Si: silicon with 1 C and 2 Si added, structure a23cdc was studied in PBEsol, where its E − E_start equals 0.41 eV.